Calculated properties

[optB88-vdW//rev-vdW-DF2] the reaction Al(CH3)Br2* → Al(CH3)Br* + Br* on Al-terminated Al3Ti(110) (remark: the same calculation in rev-vdW-DF2 missed its lab check; the top lies below the separated reactants or products): forward activation barrier from the adsorbed reactant = 0.13 eV, energy of the activated complex relative to the reactant in the gas phase = -1.72 eV
[rev-vdW-DF2] Ti(CH3)2* dissociation into Ti(CH2)(CH3)* and H* on the Si-terminated C49-TiSi2(021) surface (a < c < b) (remark: this method missed its lab check; a bond is so stretched that an adsorbate may be little more than its pieces; the barrier may be far too high, as the path may not begin at the reactant's lowest pose): forward activation barrier from the adsorbed reactant = 0.69 eV